r2SCAN+rVV10 run on SrVO3F (Pnma) finished: enthalpy of formation = -3.22 eV per atom
r2SCAN+rVV10 run on Nb3SbS6 (Amm2) finished: enthalpy of formation = -1.10 eV per atom